Computed values

When HfBaSb2O8 in P-3m1 is calculated with HSE06 hybrid DFT, the computed minimum direct energy gap is 4.321 eV.

We ran r2SCAN+D3(BJ) on C10H4F2O2Se in Pnma and found that its directionally averaged hole effective mass (harmonic mean) is 8.131 m_e, its G_Hill is 4.80 GPa, its modulus of elasticity (Hill average) is 12.71 GPa and its ν (Hill average) is 0.323.

We ran evGW@r2SCAN on Ge3SbO4F3 in P1 (at the lattice parameters of Ge3PO4F3) and found that its computed minimum direct energy gap is 5.270 eV.

When CrCuIn2S4 in Amm2 is calculated with HSEsol, the computed band gap is 0.00 eV.

We ran HSE06 hybrid DFT on La3Li2Ga2 in C2/m and found that its computed band gap is 0.00 eV.

When CuGeNS in R3m is calculated with r2SCAN meta-GGA (remark: doubtful: two programs disagree under PBEsol), the heat of formation is 0.65 eV atom⁻¹.

When SnBa6O8 in Fm-3m is calculated with DFT (PBEsol), the longitudinal wave velocity of the polycrystalline aggregate is 4.721 km/s, the aggregate shear-wave velocity VS is 2.544 km/s and the Debye temperature (elastic) is 309.6 K.

We ran DFT-LDA on Bi2Hg3S2Cl8 in C2/m (under biaxial strain of -0.8% in the (100) plane) (remark: doubtful) and found that its CBM effective mass is 1.63 m_e.

When IrRb4S4 in C2/m is calculated with HISS (remark: not the ground state), the G_Hill is 9.55 GPa, the modulus of elasticity (Hill average) is 24.64 GPa, the maximum site-projected spin moment is 1.585 μB, the ν (Hill average) is 0.289, the longitudinal wave velocity of the polycrystalline aggregate is 2.913 km/s and the aggregate shear-wave velocity VS is 1.586 km/s.

We ran vdW-DF-cx on anti-Ruddlesden–Popper Ca4As2O in I4/mmm (+1.5% biaxial strain in the (100) plane) and found that its directionally averaged hole effective mass (harmonic mean) is 0.312 m_e.

When Cu15Pt in P-6m2 is calculated with HSE06 hybrid DFT, the volume per atom is 12.3 Å³/atom.

When Pt4Zr3Sb4 in I-42m is calculated with DFT (PBEsol), the bulk modulus K is 126 GPa.

When antimony tritelluride in P-3m1 (uniaxially strained by +3% along [1-100], zero transverse strain) is calculated with HSE06+D3, the computed minimum direct energy gap is 0.576 eV, the elastic strain energy is 5.689 meV per atom and the uniaxial tensile stress (negative in compression) is 1.835 GPa.

When Co6TiTa in Pmm2 (under biaxial strain of +2% in the (001) plane) is calculated with EAM (force field), the elastic strain energy is 7.548 meV per atom and the mean in-plane normal stress in the tension-positive convention is 4.721 GPa.

When Ba3SSe2 in P-3m1 (under biaxial strain of +2% in the (11-20) plane) is calculated with HSE06 hybrid DFT, the volume per atom is 36.1 Å³/atom.

When ZrScP2 in P4/mmm is calculated with RPA@r2SCAN, the heat of formation is -1.55 eV atom⁻¹.